When Pd on Mg's site in MgO (Fm-3m) (charge +1, spin 1/2, about D4h symmetry, nucleus: Mg with 6 O at 2.05 to 2.11 Å, 4.26 Å from the atom with the most spin, mean of 2 alike) is calculated with r2SCAN on HSE06 geometries, the ²⁵Mg nuclear quadrupole coupling constant is -2.54 MHz and the spin-up minus spin-down electron count in the atom's Voronoi cell is 0.010 electrons.